Simulation summary

tantalum tungsten telluride (TaWTe4) (Pmn21) | r²SCAN+rVV10 | exfoliation energy: 23.6 meV/Å² | exfoliation energy: 90 meV/atom | exfoliation energy without relaxing the layer: 28.7 meV/Å² | layer states at Fermi level: 0.24 per eV per atom | layer step in vacuum level: 0.01 eV